- held-flat layered hexagonal Al₀.₇₅Sc₀.₂₅N with 6.25% O substituting on the anion sublattice and 2.08% charge-compensating vacancies on the cation sublattice, epitaxially strained to the (0001) plane of the wurtzite phase at +2% biaxial strain, single Al₃₅Sc₁₂N₄₅O₃ SQS: r2SCAN+rVV10 effective coordination number of Al 4.0, mean bond length of Al 1.896 Å, effective coordination number of Sc 4.6, mean bond length of Sc 2.062 Å, effective coordination number of N 4.0, mean bond length of N 1.932 Å